Fe1 O6 Si2 Sr1 (space group C2/c) by r²SCAN+U => largest atomic moment 3.51 μB, magnetisation 0.00 T, lead of parallel spins over the best other order -2 meV per magnetic atom
Bi2VTe5 (space group C2/m) by r²SCAN+rVV10 => largest atomic moment 2.46 μB, magnetisation 0.00 T, lead of parallel spins over the best other order -10 meV per magnetic atom
Co2 Ga2 Gd1 (space group I4/mmm) by DFT-r2SCAN => largest atomic moment 7.15 μB, magnetisation 0.00 T, size of the spin polarisation at Fermi level 0.00 %, lead of parallel spins over the best other order -6 meV per magnetic atom
FeScSe3 (space group C2/m) by r²SCAN+rVV10 (remark: the magnetic order is undecided) => largest atomic moment 3.77 μB, magnetisation 0.01 T, size of the spin polarisation at Fermi level 25 %, lead of parallel spins over the best other order -139 meV per magnetic atom
Cu1 Fe1 O6 Ru2 (space group C2/m) by r²SCAN+U (remark: the magnetic order is undecided) => largest atomic moment 3.97 μB, magnetisation 0.00 T, size of the spin polarisation at Fermi level 0.00 %, lead of parallel spins over the best other order -4 meV per magnetic atom
Cu4 O4 V1 (space group P-1) by r²SCAN+U => largest atomic moment 1.47 μB, magnetisation 0.00 T, lead of parallel spins over the best other order -76 meV per magnetic atom
Cr1 Nb4 S8 (space group R3m) by r²SCAN+rVV10 (remark: the magnetic order is undecided) => largest atomic moment 2.68 μB, magnetisation 0.14 T, size of the spin polarisation at Fermi level 11 %, lead of parallel spins over the best other order 1 meV per magnetic atom; vs experimental value: Cr1 Nb4 S8 (P63/mmc): ordered moment 1.5 μB (for Cr, 4.2 K)
Cu3 Nb2 V5 (space group Pmma) by DFT-r2SCAN => largest atomic moment 1.50 μB, magnetisation 0.00 T, size of the spin polarisation at Fermi level 0.00 %